DFT results

Cu6AuSi in P-6m2
functional: r2SCAN
Im ε_inter at ħω = 0.5 eV: 100
Im ε_inter at ħω = 0.75 eV: 75
Im ε_inter at ħω = 1 eV: 54
Im ε_inter at ħω = 1.25 eV: 46
Im ε_inter at ħω = 1.5 eV: 27
Im ε_inter at ħω = 2 eV: 13